Simulation summary

According to r2SCAN+SOC, Ti-site W (W$_{Ti}$) in Mg$_2$TiPd$_9$ (P4/mmm) (site fraction 1/4) has a density of states N(E) averaged over approximately E$_F$ ± 0.4 eV of 0.753 states/eV per atom.